DFT results

compound & symmetry & system & functional & remark & result & experimental value \\
\hline
ZrHfCN & P4/mmm & - & MACE-MPA-0 (machine-learned potential) & - & Voigt–Reuss–Hill shear modulus 187.4 GPa; Young's modulus (Voigt–Reuss–Hill average) 460.1 GPa; elastic tensor component C$_{11}$ 537.7 GPa; elastic tensor component C$_{12}$ 192.8 GPa; elastic tensor component C$_{13}$ 126.3 GPa; elastic tensor component C$_{33}$ 564.9 GPa & - \\
La$_2$CF & #166 & - & PET-MAD-S 1.6 (machine-learned potential) & - & Voigt–Reuss–Hill shear modulus 48.18 GPa; Young's modulus (Voigt–Reuss–Hill average) 117.5 GPa; elastic tensor component C$_{11}$ 141.0 GPa; elastic tensor component C$_{12}$ 41.45 GPa; elastic tensor component C$_{13}$ 38.56 GPa; elastic tensor component C$_{33}$ 113.7 GPa & - \\
zinc-blende AlAs & F-43m & - & DFT (PBE) & - & Voigt–Reuss–Hill shear modulus 39.62 GPa; Young's modulus (Voigt–Reuss–Hill average) 99.39 GPa; elastic tensor component C$_{11}$ 103.8 GPa; elastic tensor component C$_{12}$ 49.14 GPa; elastic tensor component C$_{44}$ 50.83 GPa & shear modulus 42.4 GPa, Young's modulus 116 GPa, C11 119.3 GPa (zinc blende, 300 K), C12 57.2 GPa (zinc blende, 300 K), C44 59.5 GPa (zinc blende, 300 K) \\
NiWNb$_2$Mo$_4$ & #123 & 1 + 1 superlattice & PET-OMat-S (machine-learned potential) & - & Voigt–Reuss–Hill shear modulus 75.42 GPa; Young's modulus (Voigt–Reuss–Hill average) 202.7 GPa & - \\
SnGeSi$_4$ & #51 & 2 + 2 superlattice & DFT (PBEsol) & doubtful & Voigt–Reuss–Hill shear modulus 48.80 GPa; Young's modulus (Voigt–Reuss–Hill average) 121.0 GPa; ν (Hill average) 0.239; calculated Vickers hardness (empirical relation) 7.368 GPa; polycrystalline longitudinal sound velocity 6.182 km s⁻¹; v$_t$ (polycrystal) 3.619 km s⁻¹ & - \\
Mn$_2$FePdNi$_4$ & #115 & 1 + 1 superlattice & MACE-MPA-0 (machine-learned potential) & - & Voigt–Reuss–Hill shear modulus 78.28 GPa; Young's modulus (Voigt–Reuss–Hill average) 200.1 GPa & - \\
ordered CsI$_{0.5}$Br$_{0.5}$ & #51 & 2 + 2 superlattice & PET-OMat-S (machine-learned potential) & - & Voigt–Reuss–Hill shear modulus 5.85 GPa; Young's modulus (Voigt–Reuss–Hill average) 14.83 GPa; ν (Hill average) 0.267; polycrystalline longitudinal sound velocity 2.096 km s⁻¹; v$_t$ (polycrystal) 1.182 km s⁻¹; θ$_D$ from the mean sound velocity 108.6 K & - \\
In$_4$AsPSb$_2$ & #16 & 3 + 3 superlattice & PET-MAD-S 1.6 (machine-learned potential) & - & Voigt–Reuss–Hill shear modulus 22.95 GPa; Young's modulus (Voigt–Reuss–Hill average) 59.82 GPa & - \\
AlGaNP & Pm & 1 + 1 superlattice & MACE-MPA-0 (machine-learned potential) & - & Voigt–Reuss–Hill shear modulus 48.30 GPa; Young's modulus (Voigt–Reuss–Hill average) 124.6 GPa & - \\
Sr2SeSO6 & Pm & 1 + 1 superlattice & MACE-MPA-0 (machine-learned potential) & - & Voigt–Reuss–Hill shear modulus 21.40 GPa; Young's modulus (Voigt–Reuss–Hill average) 56.81 GPa; maximum phonon frequency at Γ (simulation cell) 869.5 cm⁻¹; ν (Hill average) 0.327; polycrystalline longitudinal sound velocity 4.516 km s⁻¹; v$_t$ (polycrystal) 2.288 km s⁻¹ & - \\
Cu2ScGaO4 & P-6m2 & 2 + 2 superlattice & MACE-MPA-0 (machine-learned potential) & - & Voigt–Reuss–Hill shear modulus 45.63 GPa; Young's modulus (Voigt–Reuss–Hill average) 122.7 GPa; ν (Hill average) 0.344; polycrystalline longitudinal sound velocity 6.121 km s⁻¹; v$_t$ (polycrystal) 2.985 km s⁻¹; θ$_D$ from the mean sound velocity 431.4 K & - \\
HfZrN2 & P-6m2 & - & PET-MAD-S 1.6 (machine-learned potential) & - & Voigt–Reuss–Hill shear modulus 172.8 GPa; Young's modulus (Voigt–Reuss–Hill average) 412.5 GPa; elastic tensor component C$_{11}$ 463.5 GPa; elastic tensor component C$_{12}$ 87.60 GPa; elastic tensor component C$_{13}$ 100.6 GPa; elastic tensor component C$_{33}$ 516.9 GPa & - \\
ordered Si$_{0.5}$Ge$_{0.5}$ & #51 & 2 + 2 superlattice & Tersoff (force field) & - & Voigt–Reuss–Hill shear modulus 55.81 GPa; Young's modulus (Voigt–Reuss–Hill average) 137.7 GPa & - \\
Cd2ZnS2Te & Imm2 & - & Stillinger-Weber (force field) & - & Voigt–Reuss–Hill shear modulus 32.85 GPa; Young's modulus (Voigt–Reuss–Hill average) 84.25 GPa; ν (Hill average) 0.282; polycrystalline longitudinal sound velocity 4.587 km s⁻¹; v$_t$ (polycrystal) 2.526 km s⁻¹; θ$_D$ from the mean sound velocity 283.3 K & - \\
ordered Si$_{0.5}$Ge$_{0.5}$C$_3$ & #115 & 1 + 1 superlattice & PET-MAD-S 1.6 (machine-learned potential) & - & Voigt–Reuss–Hill shear modulus 251.4 GPa; Young's modulus (Voigt–Reuss–Hill average) 582.3 GPa; elastic tensor component C$_{11}$ 601.9 GPa; elastic tensor component C$_{12}$ 43.78 GPa; elastic tensor component C$_{13}$ 152.9 GPa; elastic tensor component C$_{33}$ 678.6 GPa & - \\
Mn2NiCuSb2 & P-4m2 & - & SevenNet-0 (machine-learned potential) & - & Voigt–Reuss–Hill shear modulus 20.81 GPa; Young's modulus (Voigt–Reuss–Hill average) 57.93 GPa; elastic tensor component C$_{11}$ 119.6 GPa; elastic tensor component C$_{12}$ 71.55 GPa; elastic tensor component C$_{13}$ 76.91 GPa; elastic tensor component C$_{33}$ 114.4 GPa & - \\